First-principles data

r2SCAN+rVV10 predicts that Pd grown pseudomorphically on Hf(0001) (remark: this method missed its lab check on wetting; the slab's magnetism may be an artefact; this method wrongly makes the bulk metal magnetic) has a film growth energy per atom for ML 1 with unstrained bulk metal as the reference (negative sign = wetting) of -1.18 eV, a formation energy per atom of monolayer 2 relative to the unstrained bulk metal of 0.72 eV, a formation energy per atom of monolayer 3 relative to the unstrained bulk metal of 0.32 eV and a formation energy of the first monolayer per unit area, from the bulk metal and the bare substrate of -2.15 J/m².

HSE06 on r2SCAN geometries gives an O atom (bonded to 2 In, 1 Ga and 1 Zn; 3.91 Å from the defect) at an O vacancy holding one H (charge -1; as H on metal; the missing O was bonded to 1 In, 1 Ga and 1 Zn; nearest metals In at 1.8 Å, Zn at 1.9 Å, Ga at 2.1 Å, In at 2.7 Å and In at 3.5 Å) in amorphous form of InGaZnO₄ (remark: such values missed their lab check; a learned potential made the glass; it may ionize in a larger cell; metals trap two of the electrons, and in HSE06 such forms are almost never as stable as charge +1) a C_Q(¹⁷O) of -2.28 MHz.

ωB97M-V//ωB97X-D3(BJ) gives the gas-phase dissociative electron attachment e⁻ + BMeCl → BCl⁻ + CH3 (remark: not checked against measurements) an E_th (thermochemical, 0 K) of 2.83 eV.

r2SCAN+rVV10 predicts that one CO2 molecule in amorphous SiO₂ with one OH group per six Si atoms (Si₃₆O₇₅H₆ model) (at the minimum-energy site of one simulation cell, centre 3.02 Å from the closest atom of the guest-free glass, closest contact O···O = 2.99 Å) (remark: not checked against measurements; the glass is a bond-switching model) has an incorporation energy E_inc (free-gas reference, negative means bound) of -0.53 eV and a ZPE correction to E_sol of 0.02 eV.

r2SCAN+rVV10 gives a Pt atom (bonded to 8 C) of intact adsorbed Pt(MeCp)Me3 on Ir(111)-(2×2) with 0.25 ML of O in fcc sites (surface coverage 0.98 nm⁻²) a smallest bonded Pt–C distance of 2.05 Å, a longest Pt–C bond length of 2.42 Å and a z − z(top heavy atom of the adsorbate-free surface) of 3.5 Å.

ωB97M-V/SMD//B3LYP-D4 gives In–O bond cleavage in In(OH)F(H₂O)-OIn(OH)₂(H₂O) (a cluster model of In₂O₃) by OH⁻ in aqueous solution (hydrolysis reaction, 3 additional explicit waters, etchant concentration 1 mol/L) (remark: this method missed its lab check; includes the metal's uptake of water; the metal may hold too few waters; forms with a further bridge, which can be much lower, were left out) a reactant-complex free energy at 25 °C, referenced to the free reactants of -85.3 kJ/mol, a Gibbs energy of the activated complex for indium–oxygen bond rupture minus that of the isolated reactants at 25 °C of -50.0 kJ/mol and a G(product complex) − G(separated reactants) at 25 °C of -61.9 kJ/mol.

r2SCAN molecular dynamics gives the recoil ejection of Cu from the surface of bare Cu(100) slab (5.133 eV of kinetic energy imparted along the outward normal to the outermost Cu, bound to the surface by 8 Cu–Cu bonds, 1.01 nm² supercell at 0 K, one MD run) (remark: may be off, as the trajectory didn't conserve energy well) a height of the Cu atom above its initial position at 139.58 fs of 3.58 Å and a height of the Cu atom above its initial position at 175.45 fs of 4.07 Å.

HSE06-D3(BJ)//r2SCAN+rVV10 gives the reaction Cl* + H* → HCl(g) (recombinative desorption) at the two atoms of one dimer (Si-Cl and Si-H) on otherwise H-covered Si(001)-2×1, with one As atom just under the site (2.36 nm² cell) (remark: r2SCAN+rVV10 missed its lab check on barriers; its electronic state is in doubt) an activation barrier of 2.11 eV and an energetic span of the reaction path, desorption included (largest rise from any state to a later one) of 2.11 eV.

r2SCAN+rVV10 predicts that atomic H adsorbed on Si(111), with one H on each top Si atom (coverage of 0.87 nm⁻²) (remark: at best metastable, as a reacted form is lower in r2SCAN+rVV10; a bond of the surface opens) has a shortest bond from adsorbate H to surface Si of 1.50 Å.

PBEsol predicts that perovskite SrTiO3 ((111) film at -0.5% biaxial strain, space group P1) (remark: not checked against measurements; its symmetry isn't settled) has an energy of the strained cell relative to the stress-free cell of 2.4 meV per formula unit and a mean biaxial stress (negative if compressive) of -1.5 GPa.

HSE06+rVV10 on r2SCAN+rVV10 geometries predicts that one Ru atom on free-standing graphene with a single C vacancy (remark: the same calculation in r2SCAN+rVV10 missed its lab check) has an E_sheet + E_free atom − E_sheet+atom at the most stable site of 8.35 eV, a transition-state energy for penetration relative to the free atom of -4.14 eV, an energy at the global minimum site vs. adatom on the pristine sheet of -7.00 eV and an energy difference between the penetration transition state and an adatom on the pristine sheet, positive if the transition state is higher of -2.78 eV.

ωB97M-V//ωB97X-D3(BJ) gives the dipolar dissociation (DD) channel e⁻ + WCl₃Br₂ → Cl⁻ + [WCl₂Br₂]⁺ + e⁻ (gas phase) (remark: not checked against measurements) an E_th (thermochemical, 0 K) of 7.11 eV.